DFT results

According to PBEsol+DMFT at 600 K, paramagnetic, NaMnTiBr6 (space group P312) (double counting: following, kelvin: 600) has a paramagnetic bandgap E_g calculated with DMFT of 0.8 eV, a largest PM-state long-lived site magnetic moment along one axis calculated with DMFT of 4.8 Bohr magnetons and a maximum instantaneous local moment along a single axis (DMFT) of 4.86 Bohr magnetons.

At the DFT (r2SCAN) level, tetragonal Tl2CoFeTe4 (space group I-42m) shows a site magnetic moment (max.) of 3.36 Bohr magnetons, a spontaneous magnetization of 0.05 T and an energy of the lowest non-ferromagnetic order relative to the ferromagnetic state of -204 meV per magnetic atom.

Experimentally, Lu2O3 (Ia-3) has a density of 9.4 g/cm³ (powder). At the DFT (PBE) level, rhombohedral Lu2O3 (space group R-3c) shows a calculated density of 9.48 g/cm^3, an energy relative to competing phases of 45 meV/atom and an atomization energy per atom of 7.02 eV/atom.

At the r2SCAN+rVV10 level, hexagonal RbZn4As3 (space group P-6m2) shows a magnetization M of 0.00 μB per atom.

At the DFT (PBE) level, cubic K2CaOsO6 (space group Fm-3m) shows a theoretical smallest direct band-gap energy E_g,dir of 1.00 eV.

At the r2SCAN+rVV10 level, rhombohedral RbScS2 (space group R-3m) shows a calculated density of 3.36 g/cm^3, an energy relative to competing phases of -59 meV/atom and an atomization energy per atom of 4.81 eV/atom.

At the DFT (r2SCAN) level, orthorhombic TlSr3Fe2O8 (space group Pmm2) shows a site magnetic moment (max.) of 3.35 Bohr magnetons, a spontaneous magnetization of 0.00 T, an absolute value of the spin polarization at E_F of 0.0 % and an energy of the lowest non-ferromagnetic order relative to the ferromagnetic state of -127 meV per magnetic atom.

In experiments on RbMnF3 (Pm-3m), the Curie-Weiss temperature is -119 K (cubic perovskite). At the r2SCAN+U fit to orders level, perovskite RbMnF3 (space group Pm-3m) (transition: Néel) shows a Curie-Weiss temperature from energy mapping of -116 K, a magnon band width W_mag (fit to spin configurations) of 11 meV and a spin-wave velocity (total-energy mapping) of 4.1 km/s.